Simulation summary

Q: What does MACE-MPA-0 (machine-learned potential) give for MgCdZnS3 (P3m1) (-1.2% biaxial strain in the (0001) plane)?
A: The strain energy is 2.206 meV per atom and the mean in-plane normal stress in the tension-positive convention is -1.289 GPa.

Task: estimate the DFT (PBEsol) result for MgTe (R3m) (-0.5% biaxial strain in the (0001) plane).
Answer: strain energy 0.313 meV per atom and mean in-plane normal stress in the tension-positive convention -0.301 GPa

Q: What does PET-OMat-S (machine-learned potential) give for HfCuSi2 (P4/nmm) (+2.4% biaxial strain in the (001) plane)?
A: The strain energy is 13.57 meV per atom and the mean in-plane normal stress in the tension-positive convention is 5.761 GPa.

Q: What does mBEEF give for SrCa4CdSe6 (C2/m) (-3.6% biaxial strain in the (010) plane)?
A: The strain energy is 24.15 meV per atom and the mean in-plane normal stress in the tension-positive convention is -4.098 GPa.

Q: What does PET-OMat-S (machine-learned potential) give for BaSrPdAg (Amm2) (+2% biaxial strain in the (001) plane, other dimensions held)?
A: The strain energy is 4.799 meV per atom and the mean in-plane normal stress in the tension-positive convention is 1.148 GPa.

Task: estimate the DFT (PBEsol) result for wurtzite ZnTe (+1.5% uniaxial strain along [11-20]).
Answer: strain energy 1.150 meV per atom and uniaxial stress (tension positive) 0.948 GPa

Q: What does PET-MAD-S 1.6+D3(BJ) (machine-learned potential) give for LaFClI (R3m) (+1.5% biaxial strain in the (0001) plane, other dimensions held)?
A: The strain energy is 5.003 meV per atom and the mean in-plane normal stress in the tension-positive convention is 1.852 GPa.

Q: What does DFT (r2SCAN) give for rhombohedral BaBiO3 (+1.6% uniaxial strain along [0001])?
A: The strain energy is 1.664 meV per atom and the uniaxial stress (tension positive) is 2.002 GPa.

Task: estimate the GFN1-xTB (tight binding) result for AlIn3NP3 (Cm) (+1.2% shear strain between [100] and [010]).
Answer: strain energy 0.228 meV per atom and shear stress σs 0.273 GPa

Q: What does DFT (r2SCAN) give for Li3TaSe2Te2 (Cmm2) (+1.5% uniaxial strain along [010])?
A: The strain energy is 0.291 meV per atom and the uniaxial stress (tension positive) is 0.188 GPa.

Task: estimate the r²SCAN+D4 result for BeHgZnS3 (Imm2) (-0.75% biaxial strain in the (100) plane).
Answer: strain energy 1.006 meV per atom and mean in-plane normal stress in the tension-positive convention -1.113 GPa

Q: What does DFT (r2SCAN) give for BeZn3Te4 (I-42m) (+2% biaxial strain in the (001) plane)?
A: The strain energy is 4.973 meV per atom and the mean in-plane normal stress in the tension-positive convention is 1.440 GPa.

Task: estimate the DFT (r2SCAN) result for rhombohedral KNbO3 (R3m) (+1% uniaxial strain along [1-100]) (remark: doubtful: the cells may differ in a second way, such as a distortion that only some of them made, so their differences needn't come from the stated change).
Answer: strain energy 0.180 meV per atom and uniaxial stress (tension positive) 0.349 GPa

Task: estimate the DFT (PBEsol) result for Sc2GaAlN4 (I-4) (+2.4% biaxial strain in the (001) plane, other dimensions held).
Answer: strain energy 14.74 meV per atom and mean in-plane normal stress in the tension-positive convention 7.847 GPa

Task: estimate the DFT (PBEsol) result for BaIrSiO6 (P312) (-1% uniaxial strain along [11-20]) (remark: doubtful).
Answer: strain energy 0.479 meV per atom and uniaxial stress (tension positive) -1.139 GPa

Task: estimate the r²SCAN+D3(BJ) result for NaMg2AlS4 (I-42m) (-2.4% biaxial strain in the (100) plane).
Answer: strain energy 5.665 meV per atom and mean in-plane normal stress in the tension-positive convention -1.746 GPa

Q: What does HISS give for In3N2P (P3m1) (+3% uniaxial strain along [11-20])?
A: The strain energy is 6.762 meV per atom and the uniaxial stress (tension positive) is 3.971 GPa.

Q: What does PET-MAD-S 1.6 (machine-learned potential) give for ordered Sn0.5Ge0.4Si0.1 (Imm2) (+1.5% shear strain between [001] and [100])?
A: The strain energy is 0.558 meV per atom and the shear stress σs is 0.458 GPa.

Q: What does AM05 give for LiSr2AgO4 (P4/mmm) (+1.5% uniaxial strain along [001])?
A: The strain energy is 1.544 meV per atom and the uniaxial stress (tension positive) is 2.352 GPa.

Task: estimate the SCAN+rVV10 result for BaAl2O4 (Ama2) (+2% biaxial strain in the (001) plane).
Answer: strain energy 6.762 meV per atom and mean in-plane normal stress in the tension-positive convention 3.812 GPa

Task: estimate the MACE-MPA-0 (machine-learned potential) result for Li2TlAsI6 (R-3) (+1% uniaxial strain along [0001]).
Answer: strain energy 0.134 meV per atom and uniaxial stress (tension positive) 0.110 GPa

Q: What does PET-OMAD-S (machine-learned potential) give for ScBi2SbS6 (P1) (+2.4% uniaxial strain along [001])?
A: The strain energy is 2.026 meV per atom and the uniaxial stress (tension positive) is 1.090 GPa.

Q: What does PET-OMat-S (machine-learned potential) give for ScNiAs (F-43m) (-0.5% biaxial strain in the (001) plane)?
A: The strain energy is 0.596 meV per atom and the mean in-plane normal stress in the tension-positive convention is -1.163 GPa.

Task: estimate the optB88-vdW result for c-BP (-0.8% uniaxial strain along [001]).
Answer: strain energy 0.737 meV per atom and uniaxial stress (tension positive) -2.491 GPa

Task: estimate the r²SCAN+SOC result for Al2SbAs (P4/mmm) (+2.4% uniaxial strain along [110], other dimensions held) (remark: doubtful).
Answer: strain energy 4.650 meV per atom

Task: estimate the PET-OMat-S+D3(BJ) (machine-learned potential) result for Sc2YAl2N5 (R3m) (+1.5% biaxial strain in the (0001) plane).
Answer: strain energy 7.168 meV per atom and mean in-plane normal stress in the tension-positive convention 6.979 GPa

Q: What does MEAM (force field) give for fcc Ir (Fm-3m) (-2.25% uniaxial strain along [111])?
A: The strain energy is 15.12 meV per atom and the uniaxial stress (tension positive) is -15.33 GPa.

Task: estimate the DFT (r2SCAN) result for KMgPCl6 (P312) (+3.6% biaxial strain in the (10-10) plane).
Answer: strain energy 4.863 meV per atom and mean in-plane normal stress in the tension-positive convention 0.765 GPa

Q: What does vdW-DF2 give for B2NP (P-4m2) (+1.2% biaxial strain in the (110) plane)?
A: The strain energy is 3.989 meV per atom and the mean in-plane normal stress in the tension-positive convention is 5.911 GPa.

Task: estimate the DFT-LDA result for Mg2CdZn3O6 (P3m1) (+1.6% biaxial strain in the (10-10) plane, other dimensions held).
Answer: strain energy 6.779 meV per atom and mean in-plane normal stress in the tension-positive convention 6.710 GPa

Task: estimate the MACE-MPA-0+D3(BJ) (machine-learned potential) result for SrCaZn2Cl8 (I-4) (+1.8% shear strain between [001] and [110]).
Answer: strain energy 0.264 meV per atom and shear stress σs 0.192 GPa

Task: estimate the DFT (PBEsol) result for InGa2AlSb4 (I-4) (+2% uniaxial strain along [110]).
Answer: strain energy 2.652 meV per atom and uniaxial stress (tension positive) 1.396 GPa